First-principles data

r2SCAN+rVV10 predicts that orthorhombic yttrium iridium telluride Y5Ir2Te2 (Cmce) has a density of 7.74 g/cc, an E_compound − E_competing phases of 12 meV/atom, a cohesive energy E_c of 5.84 eV per atom and a total density of states (TDOS) at E_F of 0.46 per eV per atom.
r2SCAN+U predicts that wolframite-type MgMoO4 (P2/c) has a density of 4.69 g/cc and an E_compound − E_competing phases of -45 meV/atom.
r2SCAN gives Zn12Ti23SnO60 (Cm) a density of 3.86 g/cc, an E_compound − E_competing phases of 127 meV/atom and a cohesive energy E_c of 5.86 eV per atom.
r2SCAN+rVV10 gives rhombohedral Y2Te2Se (R-3m) a density of 5.31 g/cc, an E_compound − E_competing phases of 102 meV/atom and a cohesive energy E_c of 5.02 eV per atom.
r2SCAN gives AgMg2InSe4 (Cm) a density of 4.50 g/cc, an E_compound − E_competing phases of 27 meV/atom and a cohesive energy E_c of 3.33 eV per atom.
PBEsol predicts that tetragonal ordered Hg0.5Cd0.5Te (P-4m2) has a density of 6.87 g/cc, an E_compound − E_competing phases of 4 meV/atom and a total density of states (TDOS) at E_F of 0.00 per eV per atom.
r2SCAN+rVV10 gives MgHg2ZnSe4 (I-4) a density of 6.34 g/cc, an E_compound − E_competing phases of 30 meV/atom and a cohesive energy E_c of 2.65 eV per atom.
PBEsol predicts that cubic V2MoRu intermetallic (Fm-3m) has a density of 9.19 g/cc, an E_compound − E_competing phases of -22 meV/atom and a total density of states (TDOS) at E_F of 0.42 per eV per atom.
r2SCAN gives cubic Ag4(SO4)Te (P213) a density of 6.51 g/cc, an E_compound − E_competing phases of -13 meV/atom and a cohesive energy E_c of 3.56 eV per atom.
r2SCAN predicts that orthorhombic Ca2Ni3Ga5 intermetallic (Ibam) has a density of 6.03 g/cc, an E_compound − E_competing phases of 34 meV/atom, a cohesive energy E_c of 3.72 eV per atom and a total density of states (TDOS) at E_F of 0.44 per eV per atom.
r2SCANh predicts that Sr24CrW7O48 (P-1) has a density of 6.21 g/cc and an E_compound − E_competing phases of 20 meV/atom.
r2SCAN predicts that triclinic cadmium beryllium niobium oxide Cd15Be8NbO24 (P1) has a density of 6.32 g/cc, an E_compound − E_competing phases of 134 meV/atom, a cohesive energy E_c of 4.31 eV per atom and a total density of states (TDOS) at E_F of 0.08 per eV per atom.
r2SCAN gives monoclinic Ca8Y7Bi8ZrSe32 (C2/m) a density of 5.42 g/cc, an E_compound − E_competing phases of 40 meV/atom and a cohesive energy E_c of 4.23 eV per atom.
r2SCAN predicts that orthorhombic strontium rhodium oxide Sr2RhO3 (Immm) has a density of 6.02 g/cc, an E_compound − E_competing phases of 14 meV/atom and a cohesive energy E_c of 5.20 eV per atom.
PBEsol predicts that Ti4MoCo (Cmmm) has a density of 6.51 g/cc, an E_compound − E_competing phases of 33 meV/atom and a total density of states (TDOS) at E_F of 1.46 per eV per atom.
r2SCAN+rVV10 predicts that monoclinic LaTaO4 (P21/c) has a density of 7.86 g/cc, an E_compound − E_competing phases of -54 meV/atom and a cohesive energy E_c of 7.53 eV per atom.